Calculated properties

According to DFT-PBEsol, a (010)-oriented surface of TiTaSi₂ (P6̄m2) (5.8 Å film) has a nearest-neighbor distance averaged over all atoms of 2.522 Å, a slab thickness between the outermost nuclei of 4.423 Å and a closest atom–atom distance of 2.502 Å.
According to PBE+D3(BJ), a 2D form of Bi₂Sb₄Se₂Te₇ (Cm) (2 layers) has a nearest-neighbor distance averaged over all atoms of 2.978 Å, a thickness d from the bottommost to the topmost atom of 17.43 Å and a mean layer spacing of 9.977 Å.
At the DFT-PBE level, a film, in (100) orientation, of LiBeAs (about 9 Å thick (on the ordered crystal's own axes), with Ag for the outermost Li) shows a nearest-neighbor distance averaged over all atoms of 2.363 Å, a thickness d from the bottommost to the topmost atom of 7.951 Å and a nearest-neighbor distance between a substituted site and the rest of the film of 2.557 Å.
At the DFT-PBEsol level, a (110)-oriented surface of fluorite-type CoSi₂ (Fm3̄m) (9.4 Å film) shows a nearest-neighbor distance averaged over all atoms of 2.285 Å, a slab thickness between the outermost nuclei of 7.517 Å and a closest atom–atom distance of 2.282 Å.
At the DFT-PBEsol level, a (110)-oriented surface of B1 BaTe (4.9 Å film) shows a nearest-neighbor distance averaged over all atoms of 3.281 Å, a slab thickness between the outermost nuclei of 2.405 Å and a closest atom–atom distance of 3.281 Å.
According to DFT-PBE, a (112̄0)-oriented surface of ordered InP₀.₂As₀.₈ (R3m) (6.5 Å film) has a nearest-neighbor distance averaged over all atoms of 2.637 Å, a slab thickness between the outermost nuclei of 4.896 Å and a closest atom–atom distance of 2.544 Å.
According to PBE+D3(BJ), a 2D form of MoSSe (P6₃mc) (2 layers) has a nearest-neighbor distance averaged over all atoms of 2.446 Å, a thickness d from the bottommost to the topmost atom of 9.462 Å and a mean layer spacing of 6.217 Å.
At the DFT-PBE level, a (100)-oriented surface of PtPdSi₂ (Pmn2₁) (7.1 Å film) shows a nearest-neighbor distance averaged over all atoms of 2.395 Å, a slab thickness between the outermost nuclei of 5.264 Å and a closest atom–atom distance of 2.358 Å.
At the DFT-PBE level, a (010)-oriented surface of PtSi₂C₂Sn (Imm2) (6.5 Å film) shows a nearest-neighbor distance averaged over all atoms of 1.974 Å, a slab thickness between the outermost nuclei of 5.680 Å and a closest atom–atom distance of 1.772 Å.
According to DFT-PBE, a (0001)-oriented surface of 2H-Ag (4.8 Å film) has a nearest-neighbor distance averaged over all atoms of 2.931 Å, a slab thickness between the outermost nuclei of 2.431 Å and a closest atom–atom distance of 2.931 Å.
According to DFT (r2SCAN), a (100)-oriented surface of RuNiSi₂ (Pmn2₁) (6.0 Å film) has a nearest-neighbor distance averaged over all atoms of 2.283 Å, a slab thickness between the outermost nuclei of 4.367 Å and a closest atom–atom distance of 2.237 Å.
At the DFT-PBEsol level, a (100)-oriented surface of Ni₃Fe (I4/mmm) (7.0 Å film) shows a nearest-neighbor distance averaged over all atoms of 2.410 Å, a slab thickness between the outermost nuclei of 5.161 Å and a closest atom–atom distance of 2.401 Å.
At the r²SCAN+D3(BJ) level, a 2D form of Hg₃AsSe₃SI (P6₃mc) (2 layers) shows a nearest-neighbor distance averaged over all atoms of 2.508 Å, a thickness d from the bottommost to the topmost atom of 8.550 Å and a mean layer spacing of 5.078 Å.
At the DFT (LDA) level, the (11-20) surface of RuWN2 (P3m1) (4.2 Å film) shows a nearest-neighbor distance averaged over all atoms of 1.934 Å, a slab thickness between the outermost nuclei of 2.941 Å and a closest atom–atom distance of 1.904 Å.
At the DFT-PBE level, a (010)-oriented surface of orthorhombic BaI₂ (Pnma) (5.4 Å film) shows a nearest-neighbor distance averaged over all atoms of 3.486 Å, a slab thickness between the outermost nuclei of 3.418 Å and a closest atom–atom distance of 3.486 Å.
According to DFT-PBEsol, a (101̄0)-oriented surface of MoIr (R3̄m) (6.3 Å film) has a nearest-neighbor distance averaged over all atoms of 2.628 Å, a slab thickness between the outermost nuclei of 5.255 Å and a closest atom–atom distance of 2.599 Å.
At the DFT-PBEsol level, a (100)-oriented surface of orthorhombic perovskite LaScO₃ (5.8 Å film) shows a nearest-neighbor distance averaged over all atoms of 2.072 Å, a slab thickness between the outermost nuclei of 4.682 Å and a closest atom–atom distance of 1.979 Å.
According to DFT-PBEsol, a (0001)-oriented surface of CoAlO₃ (R3̄) (8.6 Å film) has a nearest-neighbor distance averaged over all atoms of 1.833 Å, a slab thickness between the outermost nuclei of 6.541 Å and a closest atom–atom distance of 1.781 Å.
At the DFT-PBE level, a (100)-oriented surface of tetragonal CsAuBr₃ (7.9 Å film) shows a nearest-neighbor distance averaged over all atoms of 2.744 Å, a slab thickness between the outermost nuclei of 7.206 Å and a closest atom–atom distance of 2.426 Å.
At the DFT-PBE level, a (112̄0)-oriented surface of delafossite AgAlO₂ (R3̄m) (8.7 Å film) shows a nearest-neighbor distance averaged over all atoms of 1.919 Å, a slab thickness between the outermost nuclei of 7.562 Å and a closest atom–atom distance of 1.786 Å.
According to DFT-PBEsol, a (112̄0)-oriented surface of ordered ZnS₀.₅Te₀.₅ (P3m1) (8.1 Å film) has a nearest-neighbor distance averaged over all atoms of 2.352 Å, a slab thickness between the outermost nuclei of 6.989 Å and a closest atom–atom distance of 2.246 Å.
At the DFT-PBEsol level, a film, in (110) orientation, of Ba₂YNbO₆ (about 9 Å thick, with Se for the outermost O) shows a nearest-neighbor distance averaged over all atoms of 2.256 Å, a thickness d from the bottommost to the topmost atom of 10.08 Å and a nearest-neighbor distance between a substituted site and the rest of the film of 2.554 Å.
According to DFT-PBEsol, a (001)-oriented surface of BaFe₂Se₃ (Pnma) (4.5 Å film) (remark: not the ground state) has a nearest-neighbor distance averaged over all atoms of 2.473 Å, a slab thickness between the outermost nuclei of 4.765 Å and a closest atom–atom distance of 2.278 Å.
At the DFT-PBEsol level, a (112̄0)-oriented surface of Li₂Ag₂Cl₃Br (R3m) (5.7 Å film) shows a nearest-neighbor distance averaged over all atoms of 2.402 Å, a slab thickness between the outermost nuclei of 4.243 Å and a closest atom–atom distance of 2.289 Å.
According to PBE+D3(BJ), a sheet of NaLiNb2Br12 (Pc) (2 layers) has a nearest-neighbor distance averaged over all atoms of 2.552 Å, a thickness d from the bottommost to the topmost atom of 19.70 Å and a mean layer spacing of 9.918 Å.
At the DFT-PBEsol level, the (010) surface of TaW3Si8 (Cmmm) (3.9 Å film) shows a nearest-neighbor distance averaged over all atoms of 2.500 Å, a slab thickness between the outermost nuclei of 2.481 Å and a closest atom–atom distance of 2.467 Å.
At the DFT-PBEsol level, a (001)-oriented surface of B20 NiSi (P2₁3) (11.2 Å film) shows a nearest-neighbor distance averaged over all atoms of 2.310 Å, a slab thickness between the outermost nuclei of 9.871 Å and a closest atom–atom distance of 2.249 Å.
According to DFT-PBEsol, a (101̄0)-oriented surface of CoAg (R3̄m) (5.4 Å film) has a nearest-neighbor distance averaged over all atoms of 2.454 Å, a slab thickness between the outermost nuclei of 4.822 Å and a closest atom–atom distance of 2.280 Å.
At the DFT-PBEsol level, a (101̄0)-oriented surface of hcp La (12.7 Å film) shows a nearest-neighbor distance averaged over all atoms of 3.589 Å, a slab thickness between the outermost nuclei of 10.42 Å and a closest atom–atom distance of 3.583 Å.
At the DFT-PBEsol level, a film, in (0001) orientation, of RuIr (about 9 Å thick ({0001} on the underlying hexagonal axes), with Rh for the outermost Ir) shows a nearest-neighbor distance averaged over all atoms of 2.601 Å, a thickness d from the bottommost to the topmost atom of 6.252 Å and a nearest-neighbor distance between a substituted site and the rest of the film of 2.616 Å.
At the DFT-PBE level, a (100)-oriented surface of PtPdSi (I4̄m2) (6.1 Å film) shows a nearest-neighbor distance averaged over all atoms of 2.427 Å, a slab thickness between the outermost nuclei of 4.010 Å and a closest atom–atom distance of 2.414 Å.
At the DFT-PBEsol level, a (110)-oriented surface of InPbTe₂ (P4/mmm) (12.6 Å film) shows a nearest-neighbor distance averaged over all atoms of 3.053 Å, a slab thickness between the outermost nuclei of 9.838 Å and a closest atom–atom distance of 2.975 Å.